DFT results

DFT-LDA run on Pt2PbO4 (P-1), nitrogen replacing oxygen (site 4 of 4), x_N = 12.5% finished: near-Fermi-level density of states (DOS, window half-width ≈ 0.4 eV) = 0.346 states/eV per atom
r²SCAN run on ScSbSTe2, sheet (remark: doubtful) finished: electron affinity (EA) = 3.18 eV
SevenNet-0 (machine-learned potential) run on ordered ZnSe0.5Te0.5 (P3m1) finished: bulk elastic modulus = 46 GPa
r²SCAN+D4 run on 2H β-gallium(II) selenide, 2D sheet, 2 ML (remark: doubtful) finished: electron effective mass m* = 0.16 m_0
DFT-LDA run on Mg4ZnO5 (Immm), (010) surface, 4.2 Å film finished: ionisation energy = 5.22 eV
r²SCAN run on HgS (mercuric sulfide) (P3221), iodine replacing sulfur, 1/12 substitution (remark: doubtful: it includes the strain energy of another functional's geometry) finished: substitution energy = 1.05 eV
rVV10 run on SnPb3TeSe3 (Pm) finished: cell volume per atom = 31.7 Å³ per atom
HSE06@PBE run on GaAs (gallium(III) arsenide), (110) face, 8.1 Å thick film finished: ionisation energy = 5.33 eV; vs experiment: ionisation energy = 5.5 eV (zinc blende, single crystal, (110) face, cleaved in UHV)
r²SCAN+D3(BJ) run on MgSn3O4 (Pmm2) finished: cell volume per atom = 17.1 Å³ per atom
PW91 run on Ru (ruthenium metal), (10-10) face, 7.0 Å thick film finished: near-Fermi-level density of states (DOS, window half-width ≈ 0.2 eV) = 1.384 states/eV per atom
rVV10 run on ordered Mo0.75W0.25S2 (Imm2), neutral tungsten-on-molybdenum antisite defect (site 1 of 2), 24-site supercell, all Δμ = 0 relative to the elemental phases finished: defect formation enthalpy ΔHf = 0.22 eV
GGA-PBE run on K2TaNbO6 (P4/mmm), neutral potassium vacancy, 30-site supercell finished: largest local spin magnetic moment μ_spin = 0.069 Bohr magnetons
r²SCAN+D3(BJ) run on SnSi4CGe4 (Imm2) finished: near-Fermi-level density of states (DOS, window half-width ≈ 0.2 eV) = 0.099 states/eV per atom
GGA-PBE run on (001)-oriented tetragonal tungsten disilicide surface (I4/mmm), 7.8 Å thick film (remark: doubtful: it includes the strain energy of another functional's geometry) finished: γ_surf = 2.48 J m-2
r²SCAN run on Li7Sn2 (Cmmm), (100) surface, 9.7 Å film finished: work function φ = 2.78 eV
MACE-MPA-0 (machine-learned potential) run on TaSe2 (tantalum diselenide) (P63/mmc), neutral tantalum vacancy, Se-rich case, periodic cell with 24 atoms (remark: doubtful: it includes the strain energy of another functional's geometry) finished: defect formation enthalpy ΔHf = 1.27 eV